First-principles data

Q: What does r²SCAN+U give for CaGa2MoO6 [C2/c]?
A: The VB1–VB2 splitting in the spin channel of the VBM is 0.48 eV.

Q: What does r2SCAN give for Sr2AgIrO6 [P-1]?
A: The VB1–VB2 splitting in the spin channel of the VBM is 0.01 eV.

Task: estimate the r²SCAN+U+rVV10 result for Fe2IrCl8 [Cm].
Answer: VB1–VB2 splitting in the spin channel of the VBM 0.02 eV

Q: What does r²SCAN+rVV10 give for MnONH [R3m]?
A: The VB1–VB2 splitting in the spin channel of the VBM is 0.00 eV.

Task: estimate the r2SCAN result for Na3Y3IrO8 [R-3m].
Answer: VB1–VB2 splitting in the spin channel of the VBM 0.02 eV

Q: What does r²SCAN+U give for FeVO4·H2O [P-1]?
A: The VB1–VB2 splitting in the spin channel of the VBM is 0.03 eV.

Task: estimate the r²SCAN+rVV10 result for Li2TcI6 [R-3].
Answer: VB1–VB2 splitting in the spin channel of the VBM 0.03 eV

Task: estimate the r²SCAN+U result for PaZrMoO6 [P-31c].
Answer: VB1–VB2 splitting in the spin channel of the VBM 0.11 eV